## an isolated pair of neutral Mn and Ge atoms, lowest electronic state found, spin-unrestricted
scalar-relativistic r2SCAN results
⟨S²⟩ at 1.2 Å: 3.79
⟨S²⟩ at 1.3 Å: 3.80
⟨S²⟩ at 1.4 Å: 8.81
⟨S²⟩ at 1.5 Å: 3.97
⟨S²⟩ at 1.6 Å: 4.09
⟨S²⟩ at 1.8 Å: 4.52

## gas-phase reaction Ir(hfac)(chd) → Ir(hfac) + chd, chd: 1,3-cyclohexadiene, hfac: hexafluoroacetylacetonato
r2SCAN-D4//PBE0-D3(BJ) results
remark: not checked against measurements
enthalpy of bond dissociation at 298 K: 417.0 kJ mol⁻¹

## α-cristobalite SiO₂(101) surface with a single-silanol density of 4.9 nm⁻², reaction O-HfBr3* + H2O + H2O → O-HfBr2(OH)* + HBr + H2O (co-reactant's ligand exchange; following O-H* + HfBr4 → O-HfBr3* + HBr; the grafted Hf is bonded to one O and one OH of the surface), A = 1.63 nm² per surface cell
r2SCAN+rVV10 results
remark: this method missed its lab check on barriers; a lower path may exist; the products lie above the transition state; the saddle covers only part of the step
activation energy from the adsorbed state: 1.23 eV
transition state energy with respect to the isolated reactants: -0.66 eV
overall activation energy, largest rise from any state to a later one, with desorption included: 2.10 eV

## rock salt Ga0.75Sc0.25N with compensating vacancies on 2.08% of the cation sites and compensating vacancies on 2.08% of the N sites, stress-free, one quasi-random Ga35Sc12N47 cell
GGA-PBEsol results
remark: the same calculation in r2SCAN+rVV10 missed its lab check
ΔE vs. wurtzite (B4): 365.5 meV per formula unit

## amorphous-phase InGaZnO₄, In atom (bonded to 6 O; 2.42 Å from the defect) at interstitial H (charge +1; as a hydroxyl; nearest metals Zn at 2.2 Å, Ga at 2.3 Å, In at 2.4 Å, In at 2.6 Å and Zn at 2.7 Å)
LAK on r2SCAN geometries results
remark: such values missed their lab check, which had only other elements; a learned potential made the glass
quadrupole coupling constant C_Q of ¹¹⁵In: 152 MHz

## baddeleyite-type hafnium dioxide, Si substitutional on Hf adjacent to the O vacancy (Si(Hf)–V(O)), net charge -2, at the O lattice position having 3 Hf atoms 2.04 to 2.14 Å away
r²SCAN results
Bader charge of one O atom 3.1 Å from the defect center (lower value of the 2 types at that distance): -1.38 e
q_Bader(O) for one atom 3.1 Å from the defect center (higher of 2 distinct values at this distance): -1.30 e
average partial charge from Bader analysis of 2 oxygen atoms 3.6 Å away from the defect center: -1.31 e
Bader charge of one O atom 3.7 Å from the defect center: -1.37 e
Bader charge of one Hf atom 3.9 Å from the defect center: 2.64 e
Bader charge of one Hf atom 4.0 Å from the defect center: 2.64 e

## clean Ta(110), surface Ta atom (bonded to 10 Ta, and to O of the adsorbate; level with the adsorbate-free surface's top heavy atom; one of 3 alike) beside the adsorbed product of the step Ru(dmbd)(CO)3 → Ru(dmbd)(CO)2* + CO* (dmbd = 2,3-dimethylbutadiene), at a coverage of 0.81/nm²
r2SCAN on r2SCAN+rVV10 geometries results
remark: the product may have lower forms
ground-state q_Bader(Ta): 0.17 e
net Bader charge of the core-ionized tantalum atom, core-hole charge included: -0.52 e

## amorphous mixed oxide of indium, gallium and zinc in the atomic proportions 10:1:1, O atom (bonded to 4 In; 3.35 Å from the defect) at an O vacancy holding one H (charge -1; as H on metal; the missing O was bonded to 3 In; nearest metals In at 2.1 Å, In at 2.2 Å, In at 2.3 Å, In at 2.6 Å and In at 3.6 Å)
LAK on r2SCAN geometries results
remark: such values missed their lab check; a learned potential made the glass; it may ionize in a larger cell; metals trap two of the electrons, and in HSE06 such forms are almost never as stable as charge +1
¹⁷O quadrupole coupling constant (C_Q): 1.02 MHz